crystal	system	functional	remark	result
TaCl5 adsorbed on a free monolayer of MoS2	coverage 0.72 per nm², intact	r2SCAN+rVV10	-	nearest nonbonded approach of adsorbate Ta to surface S 3.74 Å; largest change in Ta–Cl bond distance upon adsorption 0.037 Å
clean C54-TiSi₂(001)	reaction Hf(NMe2)4 → C8H23HfN4* + H* (by C-H scission; Hf(NMe2)4 = tetrakis(dimethylamido)hafnium) at a full inhibitor layer of butanethiol (bound by BuSH → C4H9S* + H*; 5.1 per nm²), 1.57 nm² supercell	r2SCAN+rVV10	an unconfirmed saddle; the slab has a lower form	C–H distance between the reacting atoms in the transition state 2.06 Å; H–Ti distance between the reacting atoms in the transition state 2.03 Å; C–Si distance between the reacting atoms in the transition state 6.32 Å
amorphous InGaZnO4 of low density (5.53 g/cm³)	H atom (neighbours Zn at 1.68 Å (which has 4 O), Zn at 1.88 Å (4 O), Zn at 2.06 Å (4 O); nearest O at 2.52 and 2.55 Å) at interstitial H (charge -1; as H on metal; nearest metals Zn at 1.7 Å, Zn at 1.9 Å, Zn at 2.1 Å, Ga at 2.7 Å and Zn at 2.7 Å)	LAK on r2SCAN geometries	such values missed their lab check, which had only other elements; a learned potential made the glass; usually not the lowest form at this charge	²H quadrupolar coupling constant (C_Q) 0.041 MHz; EFG asymmetry parameter η 0.70
β-silicon nitride	Ge on the Si site (Ge_Si), q = -2, Ge relaxed into a vacancy–Ge_i-like complex, phonon–electron scattering omitted, n_def = 1 × 10^20 cm^-3	r2SCAN + T-matrix and Boltzmann transport	this method missed its lab check on dopants that give free carriers; this method makes the pure crystal's conductivity far too high	average phonon-defect relaxation rate 1/τ at 2 THz, mass mismatch only 0.37 ns⁻¹; average phonon-defect relaxation rate 1/τ at 3 THz, mass mismatch only 3.0 ns⁻¹; average phonon-defect relaxation rate 1/τ at 4 THz, mass mismatch only 9.1 ns⁻¹; average phonon-defect relaxation rate 1/τ at 6 THz, mass mismatch only 86 ns⁻¹; average phonon-defect relaxation rate 1/τ at 8 THz, mass mismatch only 76 ns⁻¹; average phonon-defect relaxation rate 1/τ at 12 THz, mass mismatch only 50 ns⁻¹